Experiment gives TiO2 (I41/amd) a linear thermal expansion coefficient of 10.2 10⁻⁶/K (anatase, polycrystal).
Task: estimate the r2SCAN result for anatase titanium dioxide (I4_1/amd, tetragonal).
Answer: average linear coefficient of thermal expansion (CTE) at 100 K 1.9 ppm/°C, average linear coefficient of thermal expansion (CTE) at 200 K 4.6 ppm/°C, average linear coefficient of thermal expansion (CTE) at 300 K 6.1 ppm/°C, average linear coefficient of thermal expansion (CTE) at 400 K 6.9 ppm/°C, average linear coefficient of thermal expansion (CTE) at 500 K 7.4 ppm/°C and average linear coefficient of thermal expansion (CTE) at 700 K 7.8 ppm/°C

Task: estimate the r2SCAN result for Ti2ZnN MAX phase.
Answer: average linear coefficient of thermal expansion (CTE) at 100 K 4.2 ppm/°C, average linear coefficient of thermal expansion (CTE) at 200 K 7.0 ppm/°C, average linear coefficient of thermal expansion (CTE) at 300 K 8.2 ppm/°C, average linear coefficient of thermal expansion (CTE) at 400 K 8.8 ppm/°C, average linear coefficient of thermal expansion (CTE) at 500 K 9.1 ppm/°C and average linear coefficient of thermal expansion (CTE) at 700 K 9.4 ppm/°C

Q: What does r2SCAN give for Ba3Nb2O7 (I4/mmm, tetragonal)?
A: The average linear coefficient of thermal expansion (CTE) at 1000 K is 10.4 ppm/°C and the average linear coefficient of thermal expansion (CTE) at 1300 K is 10.5 ppm/°C.

Task: estimate the r2SCAN result for FeB-type LaSi (Pnma).
Answer: average linear coefficient of thermal expansion (CTE) at 1000 K 10.7 ppm/°C and average linear coefficient of thermal expansion (CTE) at 1300 K 10.8 ppm/°C

In the lab, HfSi2 (Cmcm) shows a linear thermal expansion coefficient of 8.6 10⁻⁶/K (298 K).
Q: What does r2SCAN give for ZrSi2-type hafnium disilicide?
A: The average linear coefficient of thermal expansion (CTE) at 100 K is 4.4 ppm/°C, the average linear coefficient of thermal expansion (CTE) at 200 K is 7.5 ppm/°C, the average linear coefficient of thermal expansion (CTE) at 300 K is 8.7 ppm/°C, the average linear coefficient of thermal expansion (CTE) at 400 K is 9.2 ppm/°C, the average linear coefficient of thermal expansion (CTE) at 500 K is 9.4 ppm/°C and the average linear coefficient of thermal expansion (CTE) at 700 K is 9.7 ppm/°C.

Task: estimate the r2SCAN result for Rb3P6N11 (P4_132, cubic).
Answer: average linear coefficient of thermal expansion (CTE) at 1000 K 8.1 ppm/°C and average linear coefficient of thermal expansion (CTE) at 1300 K 8.2 ppm/°C

Task: estimate the r2SCAN result for AgZnGaS3 (Cm, monoclinic).
Answer: average linear coefficient of thermal expansion (CTE) at 1000 K 8.5 ppm/°C and average linear coefficient of thermal expansion (CTE) at 1300 K 8.6 ppm/°C

Task: estimate the r2SCAN result for Nb3Si2 (P4/mbm).
Answer: average linear coefficient of thermal expansion (CTE) at 1000 K 7.4 ppm/°C and average linear coefficient of thermal expansion (CTE) at 1300 K 7.5 ppm/°C

Task: estimate the r2SCAN result for M-type lutetium tantalate (C2/c, monoclinic).
Answer: average linear coefficient of thermal expansion (CTE) at 100 K 3.8 ppm/°C, average linear coefficient of thermal expansion (CTE) at 200 K 6.2 ppm/°C, average linear coefficient of thermal expansion (CTE) at 300 K 7.4 ppm/°C, average linear coefficient of thermal expansion (CTE) at 400 K 8.1 ppm/°C, average linear coefficient of thermal expansion (CTE) at 500 K 8.4 ppm/°C and average linear coefficient of thermal expansion (CTE) at 700 K 8.7 ppm/°C

Task: estimate the r²SCAN+rVV10 result for AgScP2S6 (P-31c).
Answer: average linear coefficient of thermal expansion (CTE) at 100 K 12.7 ppm/°C, average linear coefficient of thermal expansion (CTE) at 200 K 15.6 ppm/°C, average linear coefficient of thermal expansion (CTE) at 300 K 16.5 ppm/°C, average linear coefficient of thermal expansion (CTE) at 400 K 16.9 ppm/°C, average linear coefficient of thermal expansion (CTE) at 500 K 17.2 ppm/°C and average linear coefficient of thermal expansion (CTE) at 700 K 17.3 ppm/°C

Task: estimate the r2SCAN result for ordered Cd0.25Zn0.75Se (P-43m, cubic).
Answer: average linear coefficient of thermal expansion (CTE) at 1000 K 8.1 ppm/°C and average linear coefficient of thermal expansion (CTE) at 1300 K 8.2 ppm/°C

Task: estimate the r2SCAN result for orthorhombic perovskite bismuth indate (Pna2_1, orthorhombic).
Answer: average linear coefficient of thermal expansion (CTE) at 100 K 6.4 ppm/°C, average linear coefficient of thermal expansion (CTE) at 200 K 8.7 ppm/°C, average linear coefficient of thermal expansion (CTE) at 300 K 9.7 ppm/°C, average linear coefficient of thermal expansion (CTE) at 400 K 10.1 ppm/°C, average linear coefficient of thermal expansion (CTE) at 500 K 10.3 ppm/°C and average linear coefficient of thermal expansion (CTE) at 700 K 10.5 ppm/°C

Q: What does r2SCAN give for LaFeGe3 (I4mm, tetragonal)?
A: The average linear coefficient of thermal expansion (CTE) at 100 K is 10.0 ppm/°C, the average linear coefficient of thermal expansion (CTE) at 200 K is 13.1 ppm/°C, the average linear coefficient of thermal expansion (CTE) at 300 K is 13.9 ppm/°C, the average linear coefficient of thermal expansion (CTE) at 400 K is 14.2 ppm/°C, the average linear coefficient of thermal expansion (CTE) at 500 K is 14.4 ppm/°C and the average linear coefficient of thermal expansion (CTE) at 700 K is 14.5 ppm/°C.

Task: estimate the r²SCAN+rVV10 result for 2H-MoTe2 (P63/mmc).
Answer: average linear coefficient of thermal expansion (CTE) at 1000 K 8.8 ppm/°C and average linear coefficient of thermal expansion (CTE) at 1300 K 8.8 ppm/°C

Q: What does r2SCAN give for palmierite-type strontium phosphate?
A: The average linear coefficient of thermal expansion (CTE) at 100 K is 11.1 ppm/°C, the average linear coefficient of thermal expansion (CTE) at 200 K is 14.5 ppm/°C, the average linear coefficient of thermal expansion (CTE) at 300 K is 15.7 ppm/°C, the average linear coefficient of thermal expansion (CTE) at 400 K is 16.3 ppm/°C, the average linear coefficient of thermal expansion (CTE) at 500 K is 16.7 ppm/°C and the average linear coefficient of thermal expansion (CTE) at 700 K is 17.1 ppm/°C.

Task: estimate the r2SCAN result for β-Mn3Al9Si.
Answer: average linear coefficient of thermal expansion (CTE) at 100 K 5.3 ppm/°C, average linear coefficient of thermal expansion (CTE) at 200 K 10.3 ppm/°C, average linear coefficient of thermal expansion (CTE) at 300 K 11.9 ppm/°C, average linear coefficient of thermal expansion (CTE) at 400 K 12.6 ppm/°C, average linear coefficient of thermal expansion (CTE) at 500 K 12.9 ppm/°C and average linear coefficient of thermal expansion (CTE) at 700 K 13.2 ppm/°C